Computed values

crystal; space group; theory; result
triclinic Lu15MgTi7SbO40; #1; r2SCANh; "ρ 7.05 g/cm^3; formation energy ΔE_cp relative to the most competing phases 73 meV atom⁻¹"
monoclinic LiMgMnIn13GaAs16; #5; r2SCAN+rVV10; "ρ 5.37 g/cm^3; formation energy ΔE_cp relative to the most competing phases 42 meV atom⁻¹; cohesive energy 3.20 eV atom⁻¹; electronic DOS g(E_F) 0.11 per eV per atom"
tetragonal SrCu2Al2; #139; r2SCAN meta-GGA; "ρ 4.67 g/cm^3; cohesive energy 3.60 eV atom⁻¹; electronic DOS g(E_F) 0.492 per eV per atom"
monoclinic Ga3RhO6; #14; r2SCAN meta-GGA; "ρ 6.30 g/cm^3; formation energy ΔE_cp relative to the most competing phases 16 meV atom⁻¹; cohesive energy 4.88 eV atom⁻¹"
monoclinic NaLiBiSbSe4; #10; r2SCAN+rVV10; "ρ 5.71 g/cm^3; cohesive energy 3.14 eV atom⁻¹"
Na3GeTeSe2; P21/c; r2SCAN+rVV10; "ρ 3.76 g/cm^3; formation energy ΔE_cp relative to the most competing phases 19 meV atom⁻¹; cohesive energy 3.12 eV atom⁻¹"
monoclinic Cs2SiSb2; #15; r2SCAN+rVV10; "ρ 4.37 g/cm^3; cohesive energy 2.84 eV atom⁻¹"
Ba2Ge; Pnma; r2SCAN meta-GGA; "ρ 4.92 g/cm^3; formation energy ΔE_cp relative to the most competing phases -66 meV atom⁻¹; cohesive energy 3.29 eV atom⁻¹"
SmScS3; Pnma; r2SCAN meta-GGA; "ρ 4.43 g/cm^3; formation energy ΔE_cp relative to the most competing phases -6 meV atom⁻¹"
trigonal Hf3Cd2B4; #164; r2SCAN meta-GGA; "ρ 10.80 g/cm^3; formation energy ΔE_cp relative to the most competing phases 11 meV atom⁻¹; cohesive energy 5.83 eV atom⁻¹; electronic DOS g(E_F) 0.22 per eV per atom"
Hf3AlB4; P-6m2; r2SCAN meta-GGA; "ρ 10.15 g/cm^3; formation energy ΔE_cp relative to the most competing phases 35 meV atom⁻¹; cohesive energy 6.82 eV atom⁻¹; electronic DOS g(E_F) 0.26 per eV per atom"
hexagonal MgZr2N; #194; r2SCAN meta-GGA; "ρ 5.05 g/cm^3; cohesive energy 5.45 eV atom⁻¹; electronic DOS g(E_F) 0.464 per eV per atom"
orthorhombic Cu2Pt2Ru3IrO16; #44; r2SCAN meta-GGA; "ρ 8.43 g/cm^3; cohesive energy 4.65 eV atom⁻¹; electronic DOS g(E_F) 0.323 per eV per atom"
monoclinic NaGdGe30Te24Se8; #8; r2SCAN+rVV10; "ρ 5.89 g/cm^3; cohesive energy 3.42 eV atom⁻¹"
hexagonal Mn2Co8Ir10B; #194; r2SCAN meta-GGA; "ρ 15.32 g/cm^3; formation energy ΔE_cp relative to the most competing phases 84 meV atom⁻¹; cohesive energy 5.84 eV atom⁻¹; electronic DOS g(E_F) 0.72 per eV per atom"
hexagonal Ta2MoC3; #194; r2SCAN meta-GGA; "ρ 12.64 g/cm^3; formation energy ΔE_cp relative to the most competing phases 68 meV atom⁻¹; cohesive energy 7.84 eV atom⁻¹; electronic DOS g(E_F) 0.27 per eV per atom"
monoclinic CaBiO2Cl; #11; r2SCAN+rVV10; "ρ 5.71 g/cm^3; formation energy ΔE_cp relative to the most competing phases 13 meV atom⁻¹; cohesive energy 4.63 eV atom⁻¹"
cubic Ni4Cu4Bi3Sb; #225; r2SCAN meta-GGA; "ρ 10.30 g/cm^3; formation energy ΔE_cp relative to the most competing phases 69 meV atom⁻¹; cohesive energy 3.61 eV atom⁻¹; electronic DOS g(E_F) 0.60 per eV per atom"
tetragonal LaRuIrSi2; #119; DFT (PBEsol); "ρ 9.38 g/cm^3; formation energy ΔE_cp relative to the most competing phases -18 meV atom⁻¹; electronic DOS g(E_F) 0.48 per eV per atom"
tetragonal PtMoO4; #82; r2SCAN+U; ρ 6.20 g/cm^3
trigonal Ti4HgCdZn2B7; #164; r2SCAN meta-GGA; "ρ 6.73 g/cm^3; cohesive energy 5.20 eV atom⁻¹; electronic DOS g(E_F) 0.229 per eV per atom"
hexagonal ScPt9In4; #194; r2SCAN meta-GGA; "ρ 14.94 g/cm^3; formation energy ΔE_cp relative to the most competing phases 29 meV atom⁻¹; cohesive energy 5.33 eV atom⁻¹; electronic DOS g(E_F) 0.41 per eV per atom"
rhombohedral Sc6V13C18; #148; r2SCAN meta-GGA; "ρ 5.14 g/cm^3; formation energy ΔE_cp relative to the most competing phases 98 meV atom⁻¹; cohesive energy 6.55 eV atom⁻¹; electronic DOS g(E_F) 0.36 per eV per atom"
tetragonal NiZn3; #139; r2SCAN meta-GGA; "ρ 8.42 g/cm^3; formation energy ΔE_cp relative to the most competing phases 33 meV atom⁻¹; cohesive energy 2.44 eV atom⁻¹; electronic DOS g(E_F) 0.26 per eV per atom"